Na2CePaS4 (space group P2/m) | r²SCAN | cell volume per atom: 24.1 A^3/atom
tetragonal Sn₃Ag₄Ba₂Ge (space group P-4m2) | r²SCAN | absorptive part of the interband relative permittivity at 3 eV: 9.1 | absorptive part of the interband relative permittivity at 5 eV: 6.0
tetragonal Pt₆RhFe (space group P4/mmm) | r²SCAN (remark: metallic, and in good metals electrons carry most of the heat) | bulk/shear modulus ratio: 2.75 | longitudinal acoustic velocity: 4.50 km/s | transverse sound velocity: 2.23 km/s | average speed of sound: 2.50 km/s | characteristic Debye temperature Θ: 303 K | minimum lattice thermal conductivity κ_min: 0.82 W/mK
orthorhombic Ga₂Sr₂S₅ (space group Pbca) | r²SCAN | electron effective mass along a: 0.72 m_0 | electron effective mass along the b axis: 0.83 m_0 | electron effective mass me* along the c direction: 0.86 m_0
Zr4RhGe (space group I422) | r²SCAN | ⟨V_Bader⟩(Zr): 18.5 Å³ | ⟨V_Bader⟩(Rh): 22.9 Å³ | ⟨V_Bader⟩(Ge): 21.9 Å³
La2Zn3Si (space group Fmmm) | r²SCAN | ħω_p: 2.46 eV | square root of the mean-square Fermi velocity: 2.92 ×10⁵ m/s | resistivity–mean free path product (ρλ): 26.2 ×10⁻¹⁶ Ω m² | lowest plasma frequency ωp: 2.05 eV | largest principal plasma frequency: 2.65 eV | resistivity scaling figure of merit ρλ for the best axis: 21.2 ×10⁻¹⁶ Ω m²
trigonal ScAg₂LuO₄ (space group P-3m1) | r²SCAN | average electron effective mass: 0.58 m_0
monoclinic Ti₂Sc₂N₃ (space group C2/m) | r²SCAN | elastic tensor component C11: 345 GPa | elastic tensor component C12: 92.4 GPa | elastic tensor component C13: 120 GPa | elastic tensor component C22: 392 GPa | elastic tensor component C23: 85.5 GPa | elastic tensor component C33: 391 GPa
tetragonal AlZnIr₂Fe₂Ti₂ (space group P-4m2) | r²SCAN | N(EF) with SOC: 0.24 per eV per atom | cohesive energy including spin-orbit coupling: 5.12 eV per atom
VAuZn (space group Cmcm) | r²SCAN | magnitude of the spin contribution to the vanadium magnetic moment in the presence of SOC: 1.76 Bohr magnetons
hexagonal In₆RhSb₂ (space group P-62m) | r²SCAN+rVV10 | real part of the dielectric function at 633 nm: -16 | optical dielectric constant (imaginary part, 633 nm): 30
orthorhombic Sn₃IrY₄ (space group Pmm2) | r²SCAN | N(EF) with SOC: 0.65 per eV per atom